Relaxed structures from a DFT study of these cases:
- a 2-atom Pt cluster on hydroxylated monoclinic HfO2(-111), with 2.3 terminal OH and 2.3 bridging OH per nm²
- a single Pt adatom on hydroxylated monoclinic HfO2(-111), with 2.3 terminal OH and 2.3 bridging OH per nm²
- a 3-atom Pt cluster on hydroxylated monoclinic HfO2(-111), with 2.3 terminal OH and 2.3 bridging OH per nm²
- a 4-atom Pt cluster on hydroxylated monoclinic HfO2(-111), with 2.3 terminal OH and 2.3 bridging OH per nm²
- a 5-atom Pt cluster on hydroxylated monoclinic HfO2(-111), with 2.3 terminal OH and 2.3 bridging OH per nm²
- a 6-atom Pt cluster on hydroxylated monoclinic HfO2(-111), with 2.3 terminal OH and 2.3 bridging OH per nm²

They can include metastable forms and reference structures, such as a clean host or a free molecule. Learned potentials proposed many of the starting structures, and made any amorphous part.

A slab (H12Hf36O78Pt4), relaxed in rev-vdW-DF2 with the first 45 atoms held:
130
Lattice="11.8704 0 0 -4.9449 11.0328 0 0 0 29.8" pbc="T T F"
H 5.752 0.768 2.002
H 0.146 4.445 2.002
H 6.412 8.123 2.002
O 6.536 0.736 2.554
O 0.931 4.414 2.554
O 7.197 8.091 2.554
H 7.313 2.318 2.788
H 1.708 5.995 2.788
H -3.897 9.673 2.788
O 7.826 3.063 3.194
O 2.221 6.74 3.194
O -3.384 10.418 3.194
O 10.59 0.437 3.717
O 4.985 4.115 3.717
O -0.62 7.792 3.717
O 4.18 0.523 3.891
O -1.425 4.201 3.891
O 4.84 7.878 3.891
O 1.743 1.993 4.308
Hf 9.5 2.306 4.263
O 8.008 5.67 4.308
Hf 3.895 5.984 4.263
O 2.403 9.348 4.308
Hf -1.71 9.662 4.263
Hf 6.26 0.164 4.484
O 8.253 0.694 4.527
Hf 3.756 2.563 4.467
Hf 0.655 3.842 4.484
O 2.648 4.372 4.527
Hf -1.849 6.241 4.467
Hf 6.92 7.519 4.484
O -2.957 8.05 4.527
Hf 4.416 9.918 4.467
Hf 0.508 0.409 4.787
Hf 6.773 4.087 4.787
Hf 1.168 7.764 4.787
O 5.818 2.115 5.187
O 0.212 5.793 5.187
O 6.478 9.47 5.187
O -0.556 2.245 5.378
O 5.71 5.923 5.378
O 0.105 9.6 5.378
O 8.502 3.201 5.728
O 2.897 6.879 5.728
O -2.708 10.556 5.728
O 4.361 10.148 6.443
O 3.689 2.766 6.45
O -1.899 6.463 6.452
O 6.611 0.157 6.827
O 1.03 3.848 6.822
O 7.28 7.503 6.789
O 0.197 0.293 6.961
O 6.474 3.981 6.955
O 0.864 7.648 6.965
Hf 5.468 1.991 7.338
Hf -0.111 5.661 7.311
Hf 6.153 9.327 7.301
Hf -0.26 2.288 7.565
O -1.388 4.095 7.57
Hf 5.99 5.964 7.562
O 4.862 7.767 7.567
Hf 0.383 9.643 7.61
O 4.212 0.403 7.652
O 9.641 1.671 7.731
Hf 8.515 3.501 7.75
O 4.011 5.367 7.729
O -1.588 9.015 7.689
Hf 2.895 7.181 7.759
Hf -2.712 10.827 7.785
Hf 8.361 0.102 8.015
Hf -2.858 7.477 8.023
Hf 2.779 3.773 8.055
O 1.751 1.777 8.393
O 8.038 5.491 8.359
O 2.423 9.16 8.369
O -4.011 9.275 8.544
O 7.258 1.955 8.55
O 1.611 5.647 8.614
O 4.545 2.984 8.882
O -1.056 6.634 8.92
O 5.175 10.254 8.905
O -0.277 2.652 9.602
O 6.031 6.388 9.59
O 0.36 9.837 9.672
O 8.883 3.571 9.906
O 3.193 7.242 9.934
O -2.412 10.738 9.927
O 2.386 3.704 10.149
O 3.08 11.005 10.141
O -3.179 7.374 10.154
Hf 1.438 1.665 10.533
Hf 7.769 5.391 10.488
Hf 2.125 9.042 10.536
O 6.502 3.832 10.64
Hf 7.608 1.989 10.758
Hf 2.014 5.608 10.816
O 0.176 0.108 10.876
O 5.755 1.308 10.917
Hf -1.105 6.886 10.892
Hf -3.571 9.331 10.903
Hf 5.128 10.551 10.869
O 3.369 1.639 11.037
Hf 4.529 3.287 10.953
O 0.026 5.069 11.025
Hf -1.288 3.473 11.109
Hf 5 7.184 11.089
O 6.318 8.763 11.054
O 0.949 7.415 11.186
Hf -0.632 10.853 11.216
O 4.039 5.337 11.419
O 9.609 1.535 11.462
O -2.363 5.365 11.644
O -1.572 8.818 11.571
O 3.91 8.992 11.642
O 0.313 2.6 12.182
O 6.625 6.221 12.165
O 1.109 9.932 12.243
H 0.85 3.335 12.59
O 7.657 2.807 12.816
H 0.85 9.198 12.828
H 7.111 6.635 12.896
O 1.965 4.593 12.968
O -3.791 9.62 13.059
Pt 2.096 0.426 13.294
H 8.23 2.334 13.446
Pt 5.699 2.99 13.458
Pt 3.116 2.918 13.558
H -3.203 9.056 13.593
H 1.637 5.071 13.749
Pt 4.491 0.854 13.831

A slab (H12Hf36O78Pt4), relaxed in PBEsol with the first 45 atoms held:
130
Lattice="11.8704 0 0 -4.9449 11.0328 0 0 0 29.8" pbc="T T F"
H 5.752 0.768 2.002
H 0.146 4.445 2.002
H 6.412 8.123 2.002
O 6.536 0.736 2.554
O 0.931 4.414 2.554
O 7.197 8.091 2.554
H 7.313 2.318 2.788
H 1.708 5.995 2.788
H -3.897 9.673 2.788
O 7.826 3.063 3.194
O 2.221 6.74 3.194
O -3.384 10.418 3.194
O 10.59 0.437 3.717
O 4.985 4.115 3.717
O -0.62 7.792 3.717
O 4.18 0.523 3.891
O -1.425 4.201 3.891
O 4.84 7.878 3.891
O 1.743 1.993 4.308
Hf 9.5 2.306 4.263
O 8.008 5.67 4.308
Hf 3.895 5.984 4.263
O 2.403 9.348 4.308
Hf -1.71 9.662 4.263
Hf 6.26 0.164 4.484
O 8.253 0.694 4.527
Hf 3.756 2.563 4.467
Hf 0.655 3.842 4.484
O 2.648 4.372 4.527
Hf -1.849 6.241 4.467
Hf 6.92 7.519 4.484
O -2.957 8.05 4.527
Hf 4.416 9.918 4.467
Hf 0.508 0.409 4.787
Hf 6.773 4.087 4.787
Hf 1.168 7.764 4.787
O 5.818 2.115 5.187
O 0.212 5.793 5.187
O 6.478 9.47 5.187
O -0.556 2.245 5.378
O 5.71 5.923 5.378
O 0.105 9.6 5.378
O 8.502 3.201 5.728
O 2.897 6.879 5.728
O -2.708 10.556 5.728
O 3.708 2.79 6.429
O -1.909 6.45 6.433
O 4.364 10.138 6.436
O 6.616 0.147 6.784
O 1.006 3.829 6.808
O 7.29 7.515 6.8
O 0.206 0.302 6.947
O 6.476 3.982 6.947
O 0.875 7.665 6.933
Hf 5.495 1.967 7.283
Hf -0.131 5.66 7.301
Hf 6.159 9.333 7.286
Hf 6.016 5.972 7.543
Hf 0.386 9.643 7.545
O 4.211 0.416 7.564
Hf -0.278 2.291 7.591
O -1.391 4.082 7.602
O 4.884 7.769 7.562
O 9.621 1.67 7.687
O 4.045 5.36 7.719
Hf 2.914 7.185 7.731
O -1.586 9.053 7.693
Hf -2.711 10.857 7.746
Hf 8.506 3.485 7.758
Hf 8.354 0.125 7.995
Hf 2.761 3.796 7.974
Hf -2.816 7.48 8.024
O 2.421 9.16 8.348
O 1.761 1.805 8.356
O 8.033 5.475 8.375
O 7.217 1.934 8.511
O 1.657 5.646 8.498
O -3.987 9.321 8.536
O -1.042 6.668 8.826
O 4.516 2.923 8.85
O 5.181 10.304 8.862
O -0.306 2.521 9.632
O 6.031 6.34 9.576
O 0.383 9.991 9.575
O 8.81 3.455 9.887
O 3.258 7.224 9.89
O -2.381 10.89 9.903
O 8.003 0.001 10.112
O 2.438 3.679 10.08
O -3.1 7.427 10.114
Hf 1.447 1.687 10.485
Hf 7.741 5.339 10.489
Hf 2.15 9.072 10.468
O 0.086 5.012 10.745
Hf 2.021 5.64 10.707
Hf 7.64 1.985 10.822
Hf 4.48 3.216 10.797
O 6.454 3.803 10.811
O 0.945 7.485 10.831
Hf -3.608 9.324 10.806
Hf 5.149 10.553 10.815
O 5.646 1.434 10.938
Hf -1.017 6.81 10.881
O 6.29 8.745 10.909
O 0.245 0.09 10.974
Hf 5 7.149 11.044
Hf -0.598 10.909 11.052
Hf -1.316 3.463 11.194
O -2.278 5.301 11.239
O 9.66 1.471 11.38
O 4.02 5.254 11.432
O 3.241 1.696 11.556
O 3.914 9.006 11.569
O -1.626 9.222 11.702
O 0.438 2.639 12.129
O 6.659 6.34 12.134
O 1.024 9.962 12.116
H 0.937 3.23 12.722
H 0.702 9.245 12.701
O 1.72 5.638 12.829
O 7.434 2.069 12.927
H 6.802 5.691 12.865
H 7.382 8.08 12.913
O -3.795 8.775 12.859
Pt -2.029 7.744 13.163
Pt 8.526 3.754 13.272
H 2.478 5.79 13.418
H 7.83 1.364 13.469
Pt -0.159 6.082 13.524
Pt -2.383 5.683 14.45

A slab (H12Hf36O78Pt4), relaxed in rev-vdW-DF2 with the first 45 atoms held:
130
Lattice="11.8704 0 0 -4.9449 11.0328 0 0 0 29.8" pbc="T T F"
H 5.752 0.768 2.002
H 0.146 4.445 2.002
H 6.412 8.123 2.002
O 6.536 0.736 2.554
O 0.931 4.414 2.554
O 7.197 8.091 2.554
H 7.313 2.318 2.788
H 1.708 5.995 2.788
H -3.897 9.673 2.788
O 7.826 3.063 3.194
O 2.221 6.74 3.194
O -3.384 10.418 3.194
O 10.59 0.437 3.717
O 4.985 4.115 3.717
O -0.62 7.792 3.717
O 4.18 0.523 3.891
O -1.425 4.201 3.891
O 4.84 7.878 3.891
O 1.743 1.993 4.308
Hf 9.5 2.306 4.263
O 8.008 5.67 4.308
Hf 3.895 5.984 4.263
O 2.403 9.348 4.308
Hf -1.71 9.662 4.263
Hf 6.26 0.164 4.484
O 8.253 0.694 4.527
Hf 3.756 2.563 4.467
Hf 0.655 3.842 4.484
O 2.648 4.372 4.527
Hf -1.849 6.241 4.467
Hf 6.92 7.519 4.484
O -2.957 8.05 4.527
Hf 4.416 9.918 4.467
Hf 0.508 0.409 4.787
Hf 6.773 4.087 4.787
Hf 1.168 7.764 4.787
O 5.818 2.115 5.187
O 0.212 5.793 5.187
O 6.478 9.47 5.187
O -0.556 2.245 5.378
O 5.71 5.923 5.378
O 0.105 9.6 5.378
O 8.502 3.201 5.728
O 2.897 6.879 5.728
O -2.708 10.556 5.728
O 3.701 2.782 6.444
O -1.913 6.446 6.448
O 4.359 10.135 6.45
O 6.62 0.145 6.8
O 1.01 3.826 6.826
O 7.293 7.514 6.812
O 0.203 0.298 6.967
O 6.47 3.975 6.964
O 0.87 7.658 6.953
Hf 5.496 1.971 7.305
Hf -0.131 5.663 7.327
Hf 6.159 9.335 7.306
O 4.212 0.413 7.595
Hf -0.277 2.286 7.626
O -1.392 4.08 7.632
Hf 6.012 5.967 7.563
O 4.881 7.767 7.587
Hf 0.387 9.638 7.571
O 9.622 1.661 7.704
O 4.038 5.35 7.726
O -1.587 9.043 7.706
Hf 8.507 3.478 7.777
Hf 2.911 7.175 7.751
Hf -2.71 10.851 7.766
Hf 8.354 0.112 8.025
Hf 2.758 3.783 8.007
Hf -2.822 7.468 8.049
O 1.765 1.795 8.393
O 8.034 5.469 8.396
O 2.423 9.151 8.38
O 7.217 1.929 8.549
O 1.648 5.638 8.543
O -3.99 9.315 8.572
O 4.526 2.927 8.89
O -1.046 6.662 8.877
O 5.186 10.294 8.903
O 6.015 6.319 9.608
O 0.38 9.969 9.617
O -0.304 2.519 9.678
O 8.817 3.458 9.932
O 3.258 7.211 9.928
O -2.375 10.877 9.951
O 2.435 3.665 10.13
O -3.13 7.401 10.155
O 3.057 11.019 10.157
Hf 1.447 1.682 10.542
Hf 7.743 5.339 10.522
Hf 2.154 9.057 10.518
O 0.069 5.011 10.809
Hf 2.008 5.627 10.768
Hf 7.641 1.971 10.876
Hf 4.482 3.203 10.854
O 6.461 3.791 10.884
Hf -1.042 6.834 10.944
O 0.939 7.479 10.898
Hf -3.609 9.305 10.858
Hf 5.149 10.543 10.87
O 0.245 0.079 11.025
O 5.645 1.409 10.953
O 6.293 8.726 10.962
Hf 4.999 7.128 11.104
Hf -0.593 10.885 11.11
Hf -1.32 3.468 11.267
O -2.3 5.309 11.345
O 9.662 1.461 11.436
O 4.022 5.236 11.495
O 3.244 1.675 11.637
O 3.91 8.987 11.647
O -1.582 9.107 11.68
O 0.435 2.623 12.203
O 6.661 6.316 12.189
O 1.045 9.971 12.193
H 0.769 9.27 12.818
H 0.921 3.159 12.854
O 1.739 5.629 12.903
H 6.767 5.673 12.925
O 7.423 2.017 12.992
O -3.756 8.886 12.954
H 7.354 8.303 13.139
Pt -2.03 7.725 13.282
Pt 8.548 3.698 13.407
H 7.77 1.283 13.528
H 2.506 5.77 13.484
Pt -0.15 6.064 13.646
Pt -2.384 5.656 14.601

A slab (H12Hf36O78Pt5), relaxed in r2SCAN+rVV10 with the first 45 atoms held:
131
Lattice="11.8704 0 0 -4.9449 11.0328 0 0 0 29.8" pbc="T T F"
H 5.752 0.768 2.002
H 0.146 4.445 2.002
H 6.412 8.123 2.002
O 6.536 0.736 2.554
O 0.931 4.414 2.554
O 7.197 8.091 2.554
H 7.313 2.318 2.788
H 1.708 5.995 2.788
H -3.897 9.673 2.788
O 7.826 3.063 3.194
O 2.221 6.74 3.194
O -3.384 10.418 3.194
O 10.59 0.437 3.717
O 4.985 4.115 3.717
O -0.62 7.792 3.717
O 4.18 0.523 3.891
O -1.425 4.201 3.891
O 4.84 7.878 3.891
O 1.743 1.993 4.308
Hf 9.5 2.306 4.263
O 8.008 5.67 4.308
Hf 3.895 5.984 4.263
O 2.403 9.348 4.308
Hf -1.71 9.662 4.263
Hf 6.26 0.164 4.484
O 8.253 0.694 4.527
Hf 3.756 2.563 4.467
Hf 0.655 3.842 4.484
O 2.648 4.372 4.527
Hf -1.849 6.241 4.467
Hf 6.92 7.519 4.484
O -2.957 8.05 4.527
Hf 4.416 9.918 4.467
Hf 0.508 0.409 4.787
Hf 6.773 4.087 4.787
Hf 1.168 7.764 4.787
O 5.818 2.115 5.187
O 0.212 5.793 5.187
O 6.478 9.47 5.187
O -0.556 2.245 5.378
O 5.71 5.923 5.378
O 0.105 9.6 5.378
O 8.502 3.201 5.728
O 2.897 6.879 5.728
O -2.708 10.556 5.728
O 3.696 2.768 6.436
O -1.902 6.451 6.434
O 4.367 10.139 6.433
O 6.61 0.157 6.807
O 1.021 3.835 6.794
O 7.277 7.503 6.782
O 0.201 0.296 6.946
O 6.47 3.98 6.939
O 0.863 7.653 6.951
Hf 5.473 1.991 7.317
Hf -0.103 5.657 7.287
Hf 6.152 9.334 7.291
Hf -0.264 2.288 7.544
Hf 5.99 5.96 7.547
O 4.215 0.404 7.613
O -1.38 4.088 7.573
O 4.877 7.77 7.581
Hf 0.383 9.645 7.591
O 9.638 1.68 7.7
Hf 8.523 3.503 7.739
O 4.017 5.369 7.691
Hf 2.904 7.176 7.742
O -1.587 9.021 7.687
Hf -2.695 10.839 7.755
Hf 8.36 0.115 7.981
Hf 2.776 3.79 8.015
Hf -2.854 7.463 7.986
O 8.032 5.478 8.341
O 2.443 9.161 8.336
O 1.758 1.794 8.356
O 7.252 1.971 8.514
O 1.617 5.643 8.539
O -3.99 9.289 8.519
O 4.537 2.989 8.85
O -1.08 6.611 8.857
O 5.184 10.309 8.856
O -0.274 2.622 9.588
O 6.005 6.299 9.576
O 0.39 9.877 9.623
O 8.861 3.549 9.9
O 3.223 7.215 9.902
O -2.407 10.821 9.89
O 8.035 -0.001 10.095
O 2.426 3.71 10.103
O -3.198 7.338 10.097
Hf 1.466 1.66 10.478
Hf 7.749 5.38 10.477
Hf 2.123 9.036 10.471
Hf 7.591 1.978 10.728
O 5.664 1.35 10.764
O 6.519 3.811 10.832
Hf 2.009 5.642 10.784
Hf -1.109 6.878 10.806
Hf -3.582 9.316 10.78
Hf 5.134 10.576 10.812
O 0.193 0.103 10.873
Hf 4.518 3.198 10.9
O 0.901 7.45 10.934
O 6.293 8.783 10.876
O 0.042 5.072 10.978
Hf 5.016 7.204 11.049
Hf -1.256 3.468 11.079
Hf -0.646 10.841 11.174
O 3.278 1.637 11.303
O 4.079 5.343 11.441
O -1.542 8.823 11.356
O 9.601 1.582 11.453
O -2.355 5.334 11.59
O 3.921 9.027 11.564
O 0.387 2.59 12.117
O 6.671 6.346 12.115
O 1.19 9.977 12.158
H 1.73 10.661 12.579
H 7.154 6.99 12.651
O 7.241 2.022 12.848
H 0.99 2.908 12.813
O 2.03 5.607 12.91
O -3.8 8.983 12.903
Pt 3.418 4.075 13.258
H -3.035 8.516 13.266
Pt -3.005 10.875 13.34
H 1.235 5.562 13.446
H 7.966 2.099 13.476
Pt 5.313 2.346 13.598
Pt -0.501 10.976 13.837
Pt 2.983 1.927 14.403

A slab (H12Hf36O78Pt5), relaxed in r2SCAN+rVV10 with the first 45 atoms held:
131
Lattice="11.8704 0 0 -4.9449 11.0328 0 0 0 29.8" pbc="T T F"
H 5.752 0.768 2.002
H 0.146 4.445 2.002
H 6.412 8.123 2.002
O 6.536 0.736 2.554
O 0.931 4.414 2.554
O 7.197 8.091 2.554
H 7.313 2.318 2.788
H 1.708 5.995 2.788
H -3.897 9.673 2.788
O 7.826 3.063 3.194
O 2.221 6.74 3.194
O -3.384 10.418 3.194
O 10.59 0.437 3.717
O 4.985 4.115 3.717
O -0.62 7.792 3.717
O 4.18 0.523 3.891
O -1.425 4.201 3.891
O 4.84 7.878 3.891
O 1.743 1.993 4.308
Hf 9.5 2.306 4.263
O 8.008 5.67 4.308
Hf 3.895 5.984 4.263
O 2.403 9.348 4.308
Hf -1.71 9.662 4.263
Hf 6.26 0.164 4.484
O 8.253 0.694 4.527
Hf 3.756 2.563 4.467
Hf 0.655 3.842 4.484
O 2.648 4.372 4.527
Hf -1.849 6.241 4.467
Hf 6.92 7.519 4.484
O -2.957 8.05 4.527
Hf 4.416 9.918 4.467
Hf 0.508 0.409 4.787
Hf 6.773 4.087 4.787
Hf 1.168 7.764 4.787
O 5.818 2.115 5.187
O 0.212 5.793 5.187
O 6.478 9.47 5.187
O -0.556 2.245 5.378
O 5.71 5.923 5.378
O 0.105 9.6 5.378
O 8.502 3.201 5.728
O 2.897 6.879 5.728
O -2.708 10.556 5.728
O 3.705 2.79 6.437
O -1.897 6.465 6.43
O 4.375 10.159 6.428
O 6.615 0.161 6.801
O 1.026 3.838 6.794
O 7.279 7.508 6.78
O 6.472 3.983 6.944
O 0.201 0.302 6.951
O 0.867 7.656 6.953
Hf 5.481 1.986 7.304
Hf -0.103 5.659 7.278
Hf 6.159 9.335 7.29
Hf -0.266 2.296 7.541
O -1.384 4.09 7.539
Hf 5.994 5.968 7.544
O 4.872 7.769 7.53
O 4.213 0.409 7.567
Hf 0.381 9.653 7.588
O 9.643 1.68 7.737
Hf 8.52 3.51 7.743
O 4.027 5.362 7.734
Hf 2.911 7.184 7.745
O -1.579 9.025 7.708
Hf -2.698 10.843 7.763
Hf 8.359 0.114 7.979
Hf 2.774 3.785 8.021
Hf -2.857 7.477 7.99
O 8.033 5.485 8.338
O 2.433 9.164 8.337
O 1.748 1.808 8.361
O 7.246 1.97 8.518
O 1.623 5.638 8.539
O -3.986 9.294 8.516
O -1.081 6.591 8.844
O 4.517 2.924 8.865
O 5.149 10.248 8.863
O -0.24 2.701 9.581
O 6.042 6.415 9.555
O 0.423 9.986 9.614
O 8.882 3.561 9.897
O 3.247 7.235 9.899
O -2.365 10.851 9.869
O 8.037 0.029 10.094
O 2.474 3.731 10.133
O -3.18 7.358 10.094
Hf 1.432 1.665 10.47
Hf 7.771 5.427 10.473
Hf 2.128 9.072 10.47
O 6.503 3.86 10.639
O 0.173 0.135 10.708
Hf 7.604 2.004 10.732
Hf 2.013 5.662 10.761
Hf -1.088 6.87 10.783
Hf -3.546 9.353 10.849
Hf 5.129 10.602 10.806
O 5.689 1.415 10.946
Hf 4.583 3.239 10.87
O 0.926 7.459 10.884
O 0.071 5.077 10.999
Hf 5.057 7.269 11.047
O 6.321 8.849 11.019
Hf -1.267 3.484 11.078
Hf -0.659 10.799 11.209
O 3.303 1.647 11.274
O -1.445 8.805 11.261
O 9.622 1.573 11.446
O 4.123 5.38 11.426
O -2.334 5.346 11.578
O 3.912 9.044 11.56
O 0.367 2.616 12.113
O 6.691 6.369 12.097
O 1.12 9.987 12.129
H 7.202 7.027 12.603
O 7.551 2.661 12.765
H 0.589 2.131 12.921
O 2.119 5.623 12.896
O -3.6 8.697 12.897
H 1.119 9.554 12.986
Pt -2.688 10.683 13.117
H -2.805 8.239 13.195
Pt 3.35 1.916 13.274
H 8.277 2.395 13.339
Pt 3.888 4.559 13.323
H 1.377 5.258 13.386
Pt 5.816 3.053 13.845
Pt 3.847 3.155 15.384

A slab (H12Hf36O78Pt5, net moment 2 μB), relaxed in r2SCAN+rVV10 with the first 45 atoms held:
131
Lattice="11.8704 0 0 -4.9449 11.0328 0 0 0 29.8" pbc="T T F"
H 5.752 0.768 2.002
H 0.146 4.445 2.002
H 6.412 8.123 2.002
O 6.536 0.736 2.554
O 0.931 4.414 2.554
O 7.197 8.091 2.554
H 7.313 2.318 2.788
H 1.708 5.995 2.788
H -3.897 9.673 2.788
O 7.826 3.063 3.194
O 2.221 6.74 3.194
O -3.384 10.418 3.194
O 10.59 0.437 3.717
O 4.985 4.115 3.717
O -0.62 7.792 3.717
O 4.18 0.523 3.891
O -1.425 4.201 3.891
O 4.84 7.878 3.891
O 1.743 1.993 4.308
Hf 9.5 2.306 4.263
O 8.008 5.67 4.308
Hf 3.895 5.984 4.263
O 2.403 9.348 4.308
Hf -1.71 9.662 4.263
Hf 6.26 0.164 4.484
O 8.253 0.694 4.527
Hf 3.756 2.563 4.467
Hf 0.655 3.842 4.484
O 2.648 4.372 4.527
Hf -1.849 6.241 4.467
Hf 6.92 7.519 4.484
O -2.957 8.05 4.527
Hf 4.416 9.918 4.467
Hf 0.508 0.409 4.787
Hf 6.773 4.087 4.787
Hf 1.168 7.764 4.787
O 5.818 2.115 5.187
O 0.212 5.793 5.187
O 6.478 9.47 5.187
O -0.556 2.245 5.378
O 5.71 5.923 5.378
O 0.105 9.6 5.378
O 8.502 3.201 5.728
O 2.897 6.879 5.728
O -2.708 10.556 5.728
O 3.707 2.784 6.435
O -1.895 6.473 6.431
O 4.359 10.13 6.436
O 6.629 0.158 6.798
O 1.017 3.829 6.782
O 7.27 7.514 6.809
O 0.206 0.303 6.943
O 6.471 3.979 6.95
O 0.863 7.654 6.944
Hf 5.5 1.978 7.288
Hf -0.11 5.654 7.291
Hf 6.131 9.345 7.325
Hf -0.268 2.285 7.54
Hf 0.399 9.645 7.54
O 4.223 0.415 7.563
O -1.391 4.096 7.554
Hf 5.992 5.968 7.585
O 4.875 7.757 7.612
O 9.631 1.69 7.711
Hf 8.511 3.503 7.735
O 4.021 5.346 7.695
O -1.569 9.036 7.705
Hf -2.69 10.858 7.735
Hf 2.905 7.158 7.754
Hf 8.39 0.111 8.02
Hf 2.749 3.796 7.997
Hf -2.848 7.476 7.983
O 1.778 1.799 8.337
O 8.054 5.487 8.328
O 2.42 9.145 8.354
O 7.229 1.967 8.537
O 1.617 5.617 8.52
O -3.954 9.32 8.516
O 4.533 2.945 8.862
O -1.074 6.629 8.86
O 5.178 10.305 8.869
O -0.223 2.686 9.544
O 6.021 6.214 9.62
O 0.399 9.993 9.574
O 8.813 3.573 9.887
O 3.187 7.154 9.9
O -2.347 10.897 9.894
O 8.026 0.022 10.109
O 2.402 3.667 10.11
O -3.178 7.35 10.105
Hf 1.49 1.707 10.465
Hf 7.762 5.371 10.455
Hf 2.14 9.039 10.463
O 0.229 0.143 10.712
Hf -3.608 9.345 10.738
Hf 7.616 1.956 10.773
Hf 4.497 3.186 10.813
Hf 2.028 5.646 10.834
Hf -1.103 6.892 10.814
O 6.357 8.694 10.834
O 5.642 1.374 10.924
O 0.055 5.091 10.877
O 0.883 7.48 10.912
Hf 5.18 10.56 10.94
Hf -1.25 3.53 11.016
O 6.531 3.772 11.009
Hf 4.941 7.159 11.14
Hf -0.613 10.82 11.057
O 4.075 5.135 11.333
O 3.936 8.993 11.336
O 9.674 1.7 11.365
O -1.575 8.899 11.426
O 3.257 1.651 11.567
O -2.327 5.348 11.556
O 0.357 2.61 12.124
O 1.042 9.987 12.142
O 6.737 6.159 12.252
H 6.437 5.321 12.633
H 0.071 1.905 12.728
H 0.998 9.329 12.848
O -3.591 9.995 12.791
O 7.543 1.562 12.854
O 1.744 5.646 12.938
H 6.743 1.088 13.106
Pt 9.208 0.369 13.34
H -2.933 9.595 13.369
H 1.655 4.863 13.491
Pt 3.238 6.928 13.499
Pt 5.683 7.553 13.636
Pt 6.372 10.016 13.665
Pt 4.079 9.202 14.495

A slab (H12Hf36O78Pt5), relaxed in r2SCAN+rVV10 with the first 45 atoms held:
131
Lattice="11.8704 0 0 -4.9449 11.0328 0 0 0 29.8" pbc="T T F"
H 5.752 0.768 2.002
H 0.146 4.445 2.002
H 6.412 8.123 2.002
O 6.536 0.736 2.554
O 0.931 4.414 2.554
O 7.197 8.091 2.554
H 7.313 2.318 2.788
H 1.708 5.995 2.788
H -3.897 9.673 2.788
O 7.826 3.063 3.194
O 2.221 6.74 3.194
O -3.384 10.418 3.194
O 10.59 0.437 3.717
O 4.985 4.115 3.717
O -0.62 7.792 3.717
O 4.18 0.523 3.891
O -1.425 4.201 3.891
O 4.84 7.878 3.891
O 1.743 1.993 4.308
Hf 9.5 2.306 4.263
O 8.008 5.67 4.308
Hf 3.895 5.984 4.263
O 2.403 9.348 4.308
Hf -1.71 9.662 4.263
Hf 6.26 0.164 4.484
O 8.253 0.694 4.527
Hf 3.756 2.563 4.467
Hf 0.655 3.842 4.484
O 2.648 4.372 4.527
Hf -1.849 6.241 4.467
Hf 6.92 7.519 4.484
O -2.957 8.05 4.527
Hf 4.416 9.918 4.467
Hf 0.508 0.409 4.787
Hf 6.773 4.087 4.787
Hf 1.168 7.764 4.787
O 5.818 2.115 5.187
O 0.212 5.793 5.187
O 6.478 9.47 5.187
O -0.556 2.245 5.378
O 5.71 5.923 5.378
O 0.105 9.6 5.378
O 8.502 3.201 5.728
O 2.897 6.879 5.728
O -2.708 10.556 5.728
O 3.711 2.795 6.43
O -1.909 6.448 6.433
O 4.365 10.139 6.434
O 6.619 0.151 6.782
O 1.006 3.83 6.809
O 7.289 7.512 6.798
O 0.205 0.302 6.949
O 6.471 3.98 6.948
O 0.868 7.661 6.941
Hf 5.495 1.975 7.29
Hf -0.132 5.665 7.315
Hf 6.16 9.335 7.29
Hf 6.006 5.969 7.545
Hf 0.389 9.64 7.543
O 4.214 0.417 7.556
Hf -0.275 2.288 7.588
O -1.389 4.079 7.612
O 4.884 7.77 7.562
O 9.624 1.67 7.693
O 4.04 5.358 7.71
Hf 2.916 7.185 7.733
O -1.582 9.045 7.706
Hf -2.701 10.854 7.738
Hf 8.511 3.484 7.757
Hf 8.354 0.12 7.992
Hf 2.759 3.796 7.979
Hf -2.822 7.469 8.019
O 1.787 1.803 8.335
O 2.433 9.16 8.339
O 8.029 5.471 8.367
O 7.221 1.939 8.518
O 1.657 5.643 8.505
O -3.986 9.323 8.536
O -1.08 6.631 8.846
O 4.524 2.94 8.859
O 5.189 10.306 8.861
O -0.252 2.525 9.625
O 6.014 6.327 9.581
O 0.411 10.027 9.557
O 8.8 3.465 9.901
O 3.267 7.223 9.889
O -2.391 10.907 9.896
O 2.425 3.67 10.1
O -3.144 7.405 10.114
O 3.062 11.029 10.108
Hf 1.493 1.689 10.459
Hf 7.744 5.357 10.477
Hf 2.149 9.065 10.465
Hf 2.005 5.667 10.716
O 0.892 7.5 10.669
Hf 7.636 1.974 10.827
Hf 4.495 3.218 10.811
O 0.099 5.005 10.796
Hf -3.613 9.316 10.796
Hf 5.147 10.547 10.813
O 5.66 1.419 10.901
O 6.475 3.804 10.863
Hf -1.058 6.851 10.908
O 6.29 8.736 10.91
O 0.255 0.096 11.003
Hf -0.587 10.899 11.036
Hf 4.991 7.143 11.062
Hf -1.315 3.475 11.16
O -2.307 5.316 11.296
O 9.664 1.461 11.378
O 4.023 5.222 11.422
O -1.578 9.128 11.542
O 3.271 1.675 11.556
O 3.916 9.009 11.568
O 6.658 6.32 12.138
O 1.028 9.956 12.12
O 0.441 2.45 12.259
H 0.132 1.595 12.594
O 1.974 6.355 12.749
H 0.744 9.259 12.733
O 7.348 2.069 12.934
H 6.716 5.71 12.887
O -3.734 8.929 12.874
H 7.374 8.388 13.105
Pt -1.973 7.79 13.231
Pt 8.592 3.596 13.432
H 2.586 5.925 13.356
H 7.456 1.32 13.529
Pt 0.042 6.265 13.565
Pt -0.671 3.822 13.681
Pt -2.193 5.661 14.51
